Computed values

[LAK on r2SCAN geometries] amorphous In-Ga-Zn oxide (In:Ga:Zn = 4:1:1), In atom (bonded to 5 O; to 6 O without the defect; 2.85 Å from the defect) at an O vacancy with one H 2.6 Å away (charge -1; as H on metal; the missing O was bonded to 3 In and 1 Zn; the metals nearest to the vacant site are Ga at 1.7 Å, In at 1.7 Å, In at 2.5 Å, In at 2.9 Å and Zn at 3.2 Å) (remark: such values missed their lab check, which had only other elements; a learned potential made the glass; metals trap two of the electrons, and in HSE06 such forms are almost never as stable as charge +1): indium-115 quadrupolar coupling C_Q = 283 MHz
[r2SCAN with semicore states] amorphous In-Ga-O with In:Ga = 2:1, In atom (bonded to 6 O at 2.12 to 2.63 Å), defect-free, melt-quenched sample 3 (remark: such values missed their lab check, which had only other elements; a learned potential made the glass): indium-115 quadrupolar coupling C_Q = -216 MHz
[r2SCAN] amorphous In-Zn-O with In:Zn = 5:1, In atom (bonded to 5 O; 3.78 Å from the defect) at interstitial H (charge +1; as a hydroxyl; nearest metals Zn at 2.3 Å, In at 2.4 Å, In at 2.4 Å, In at 2.6 Å and In at 3.7 Å) (remark: such values missed their lab check, which had only other elements; a learned potential made the glass; the sign means little, as η is near 1): indium-115 quadrupolar coupling C_Q = 309 MHz, asymmetry parameter η of the electric field gradient tensor = 0.93
[LAK on r2SCAN geometries] amorphous In-Ga-Zn oxide (In:Ga:Zn = 3:1:1), In atom (bonded to 6 O; 3.69 Å from the defect) at an O vacancy with one H 2.8 Å away (charge -1; as H on metal; the missing O was bonded to 3 In; the metals nearest to the vacant site are In at 1.6 Å, In at 1.8 Å, In at 2.3 Å, In at 3.2 Å and Ga at 3.6 Å) (remark: such values missed their lab check, which had only other elements; a learned potential made the glass; it may ionize in a larger cell; metals trap two of the electrons, and in HSE06 such forms are almost never as stable as charge +1): indium-115 quadrupolar coupling C_Q = -272 MHz
[HSE06 on r2SCAN geometries] amorphous InGaZnO4 of low density (5.24 g/cm³), In atom (bonded to 4 O; to 5 O without the defect; 3.81 Å from the defect) at interstitial H (charge +1; as a hydroxyl; nearest metals Zn at 2.5 Å, In at 2.7 Å, Zn at 3.0 Å, Zn at 3.1 Å and Ga at 3.4 Å) (remark: such values missed their lab check, which had only other elements; a learned potential made the glass; includes a lasting rearrangement of the glass): indium-115 quadrupolar coupling C_Q = 345 MHz
[LAK on r2SCAN geometries] amorphous In-Zn-O with In:Zn = 1:3, In atom (bonded to 4 O at 2.01 to 2.10 Å), defect-free, melt-quenched sample 5 (remark: such values missed their lab check, which had only other elements; a learned potential made the glass): indium-115 quadrupolar coupling C_Q = 281 MHz
[r2SCAN] non-crystalline In–Ga–Zn oxide with [In]:[Ga]:[Zn] = 3:2:1, In atom (bonded to 4 O; to 5 O without the defect; 2.21 Å from the defect) at an O vacancy (charge +2; the missing O was bonded to 1 In, 1 Ga and 1 Zn; nearest metals Ga at 2.1 Å, Zn at 2.1 Å, In at 2.2 Å, Ga at 3.1 Å and Ga at 3.3 Å) (remark: such values missed their lab check, which had only other elements; a learned potential made the glass; the sign means little, as η is near 1): indium-115 quadrupolar coupling C_Q = 181 MHz, asymmetry parameter η of the electric field gradient tensor = 1
[r2SCAN] amorphous In-Zn-O with In:Zn = 1:1, In atom (bonded to 4 O; to 5 O without the defect; 2.51 Å from the defect) at an O vacancy (charge +2; the missing O was bonded to 4 In; nearest metals In at 1.7 Å, In at 2.5 Å, In at 2.7 Å, In at 2.7 Å and Zn at 3.5 Å) (remark: such values missed their lab check, which had only other elements; a learned potential made the glass; the structure isn't a minimum in HSE06; the sign means little, as η is near 1): indium-115 quadrupolar coupling C_Q = -159 MHz, asymmetry parameter η of the electric field gradient tensor = 0.99
[r2SCAN] non-crystalline In–Ga–Zn oxide with [In]:[Ga]:[Zn] = 1:1:2, In atom (bonded to 4 O; to 5 O without the defect; 2.28 Å from the defect) at an O vacancy (charge +2; the missing O was bonded to 2 In and 1 Ga; nearest metals In at 2.3 Å, In at 2.3 Å, Ga at 3.2 Å, Ga at 3.3 Å and Ga at 3.3 Å) (remark: such values missed their lab check, which had only other elements; a learned potential made the glass; includes a lasting rearrangement of the glass): indium-115 quadrupolar coupling C_Q = -237 MHz, asymmetry parameter η of the electric field gradient tensor = 0.85
[LAK on r2SCAN geometries] amorphous In-Zn-O with In:Zn = 2:1, In atom (bonded to 4 O and 1 H; to 4 O without the defect; 2.24 Å from the defect) at interstitial H (charge -1; as H on metal; nearest metals Zn at 1.7 Å, In at 2.1 Å, In at 2.2 Å, In at 3.0 Å and In at 3.0 Å) (remark: such values missed their lab check, which had only other elements; a learned potential made the glass; usually not the lowest form at this charge): indium-115 quadrupolar coupling C_Q = 160 MHz
[LAK on r2SCAN geometries] amorphous In-Ga oxide (In:Ga = 1:1), In atom (neighbours O at 2.07, 2.10, 2.12, 2.30 and 2.32 Å; nearest metal In at 3.18 Å; 1.93 Å from the defect) at an O vacancy (charge +2; the missing O was bonded to 2 In and 1 Ga; nearest metals In at 1.9 Å, In at 2.3 Å, Ga at 2.6 Å, Ga at 3.1 Å and In at 3.2 Å) (remark: such values missed their lab check, which had only other elements; a learned potential made the glass): indium-115 quadrupolar coupling C_Q = -288 MHz, asymmetry parameter η of the electric field gradient tensor = 0.72
[HSE06 on r2SCAN geometries] non-crystalline In–Ga–Zn oxide with [In]:[Ga]:[Zn] = 5:1:6, In atom (bonded to 6 O; 3.80 Å from the defect) at an O vacancy with one H 3.2 Å away (charge -1; as H on metal; the missing O was bonded to 1 In, 1 Ga and 1 Zn; the metals nearest to the vacant site are In at 1.7 Å, In at 2.0 Å, In at 2.3 Å, Zn at 2.3 Å and Zn at 3.7 Å) (remark: such values missed their lab check, which had only other elements; a learned potential made the glass; the structure isn't a minimum in HSE06; metals trap two of the electrons, and in HSE06 such forms are almost never as stable as charge +1; the sign means little, as η is near 1): indium-115 quadrupolar coupling C_Q = -119 MHz
[r2SCAN] amorphous In-Ga-Zn oxide (In:Ga:Zn = 1:4:1), In atom (bonded to 6 O; 3.35 Å from the defect) at interstitial H (charge -1; as a hydroxyl; nearest metals Ga at 2.2 Å, Ga at 2.7 Å, Ga at 2.7 Å, Ga at 2.8 Å and In at 3.0 Å) (remark: such values missed their lab check, which had only other elements; a learned potential made the glass; metals trap two of the electrons, and in HSE06 such forms are almost never as stable as charge +1; includes a lasting rearrangement of the glass): indium-115 quadrupolar coupling C_Q = 135 MHz, asymmetry parameter η of the electric field gradient tensor = 0.40
[r2SCAN] non-crystalline In–Ga–Zn oxide with [In]:[Ga]:[Zn] = 2:1:3, In atom (neighbours O at 2.12, 2.17, 2.18 and 2.29 Å; H at 1.82 Å; nearest metal Zn at 2.99 Å; 1.82 Å from the defect) at an O vacancy holding two H (charge 0; as two H on metals; the missing O was bonded to 3 In and 1 Zn; nearest metals In at 2.0 Å, Zn at 2.3 Å, In at 2.5 Å, In at 2.5 Å and Zn at 2.6 Å) (remark: such values missed their lab check, which had only other elements; a learned potential made the glass): indium-115 quadrupolar coupling C_Q = 212 MHz, asymmetry parameter η of the electric field gradient tensor = 0.84
[LAK on r2SCAN geometries] amorphous In-Ga-Zn oxide (In:Ga:Zn = 5:1:3), In atom (bonded to 6 O; to 5 O without the defect; 3.09 Å from the defect) at interstitial H (charge -1; as a hydroxyl; nearest metals Zn at 2.3 Å, In at 2.6 Å, Ga at 2.8 Å, In at 2.9 Å and Zn at 3.0 Å) (remark: such values missed their lab check, which had only other elements; a learned potential made the glass; it may ionize in a larger cell; metals trap two of the electrons, and in HSE06 such forms are almost never as stable as charge +1): indium-115 quadrupolar coupling C_Q = -169 MHz
[r2SCAN] amorphous In-Ga-O with In:Ga = 3:1, In atom (bonded to 5 O; 3.45 Å from the defect) (the lower in coupling of 2 such) at an O vacancy with one H 3.7 Å away (charge -1; as H on metal; the missing O was bonded to 2 In and 1 Ga; the metals nearest to the vacant site are In at 2.0 Å, In at 2.0 Å, In at 3.4 Å, In at 3.4 Å and In at 3.5 Å) (remark: such values missed their lab check, which had only other elements; a learned potential made the glass; metals trap two of the electrons, and in HSE06 such forms are almost never as stable as charge +1; the sign means little, as η is near 1): indium-115 quadrupolar coupling C_Q = -190 MHz, asymmetry parameter η of the electric field gradient tensor = 0.98
[r2SCAN] non-crystalline In–Ga–Zn oxide with [In]:[Ga]:[Zn] = 10:1:1, In atom (bonded to 4 O; to 5 O without the defect; 2.34 Å from the defect) at an O vacancy (charge +2; the missing O was bonded to 4 In; nearest metals In at 2.0 Å, In at 2.2 Å, In at 2.3 Å, In at 2.3 Å and Ga at 3.4 Å) (remark: such values missed their lab check, which had only other elements; a learned potential made the glass): indium-115 quadrupolar coupling C_Q = -347 MHz, asymmetry parameter η of the electric field gradient tensor = 0.40
[r2SCAN with semicore states] non-crystalline In–Ga–Zn oxide with [In]:[Ga]:[Zn] = 2:3:1, In atom (bonded to 6 O at 2.14 to 2.23 Å), defect-free, melt-quenched sample 6 (remark: such values missed their lab check, which had only other elements; a learned potential made the glass): indium-115 quadrupolar coupling C_Q = -166 MHz
[r2SCAN] amorphous In-Ga-O with In:Ga = 1:2, In atom (bonded to 5 O; 3.07 Å from the defect) at interstitial H (charge -1; as a hydroxyl; nearest metals In at 2.5 Å, In at 2.5 Å, In at 2.5 Å, Ga at 2.9 Å and Ga at 3.1 Å) (remark: such values missed their lab check, which had only other elements; a learned potential made the glass; metals trap two of the electrons, and in HSE06 such forms are almost never as stable as charge +1; includes a lasting rearrangement of the glass): indium-115 quadrupolar coupling C_Q = -252 MHz, asymmetry parameter η of the electric field gradient tensor = 0.57